Computed values

Q: What does r2SCAN+D3(BJ)-ATM give for the (010) surface of Sc6Sb5Se (C2/m) (18.3 Å film)?
A: The surface energy is 1.28 J/m².

Q: What does DFT-r2SCAN give for the V_O^{×} defect in BaLaAl2O6 (#225) (40-atom cell)?
A: The mean outward shift of the defect site's first shell of neighbours is 0.178 Å and the largest shift of a host atom is 0.178 Å.

Q: What does DFT (LDA) give for the Ag_Zn defect (site 3 of 3) in Ti2Zn5Sn (#55) (1 in 20)?
A: The density of states within about 0.4 eV of the Fermi level is 0.467 states/eV per atom.

Task: estimate the DFT-PBEsol result for W2Rh9Ga (#123).
Answer: density of states within about 0.4 eV of the Fermi level 0.695 states/eV per atom

Q: What does DFT-PBEsol give for a (110)-oriented In6Ga2Bi surface (#12) (8.5 Å film)?
A: The work function is 3.80 eV.

Q: What does DFT-HSE06 give for the As_Bi defect in Zr6BiSb (#200) (1 in 4)?
A: The substitution energy is -0.86 eV.

Task: estimate the DFT-r2SCAN result for Ba3SiS3O2 (Cmm2).
Answer: median energy of the optical transitions 7.255 eV

Task: estimate the HISS+SOC result for a free-standing 2D crystal of Sb6S4Te5 (#12) (1 layer).
Answer: electron affinity 4.74 eV

Q: What does DFT-HSE06 give for a neutral Pb vacancy (next to 6 S) in Pb7S6Se (R-3) (28-atom cell, from the pure elements) (remark: doubtful: it includes the strain energy of another functional's geometry)?
A: The formation energy is 2.73 eV.

Q: What does DFT-PBEsol give for the Hf_Ti defect (3-fold site) in Ti3ZnC2 MAX phase (1 in 24)?
A: The density of states within about 0.4 eV of the Fermi level is 0.511 states/eV per atom.

Q: What does PET-OMat-S (machine-learned potential) give for CdFeGe2O6 (#15)?
A: The volume is 12.7 Å³ per atom.

Q: What does DFT-r2SCAN give for a (001)-oriented slab of AuBiO2 (about 12 Å thick (on the ordered crystal's own axes), with Y for the outermost Bi)?
A: The ionization potential is 4.51 eV.

Q: What does DFT-PBEsol give for a (010)-oriented ordered In0.2Ga0.2Al0.6Sb surface (#8) (6.6 Å film)?
A: The electron affinity is 4.82 eV.

Task: estimate the MACE-MPA-0 (machine-learned potential) result for VRu3Si2 (#123).
Answer: formation energy -0.57 eV per atom

Task: estimate the DFT (LDA) result for a (100)-oriented V5GaAl2 surface (#139) (7.3 Å film).
Answer: work function 4.67 eV

Q: What does DFT-HSE06 give for the Si_Al defect in ordered CaGa0.5Al0.5 (#63) (1 in 8) (remark: doubtful: it includes the strain energy of another functional's geometry)?
A: The substitution energy is 0.19 eV.

Q: What does DFT-HSE06 give for Hf4TiC2N3 (#71)?
A: The density of states within about 0.2 eV of the Fermi level is 0.255 states/eV per atom.

Task: estimate the SCAN+rVV10 result for a (010)-oriented IrIn3 surface (#62) (12.5 Å film).
Answer: density of states within about 0.2 eV of the Fermi level 0.593 states/eV per atom

Q: What does DFT (LDA) give for a (010)-oriented SrN6 surface (#70) (5.7 Å film)?
A: The ionization potential is 6.16 eV.

Task: estimate the PET-MAD-S 1.6 (machine-learned potential) result for Na substituting for W in WPt2 (Immm) (1 in 9).
Answer: substitution energy 1.12 eV

Q: What does DFT-r2SCAN give for a (111)-oriented Mg6Si2N surface (#225) (14.6 Å film)?
A: The surface energy is 0.77 J/m².

Q: What does r2SCAN-L give for WMo2Cr (#216) (remark: doubtful: the moment doesn't fit the electron count, so bands are partly filled on this k-mesh)?
A: The calculated gap between filled and empty levels is 0.000 eV.

Q: What does DFT-PBEsol give for a (100)-oriented CrRh surface (#65) (5.7 Å film)?
A: The surface energy is 3.02 J/m².

Q: What does HSE12 give for a neutral Sc-on-Ru antisite (site 2 of 3) in Sc4VRu5 (P4/mmm) (40-atom cell)?
A: The density of states within about 0.4 eV of the Fermi level is 0.379 states/eV per atom.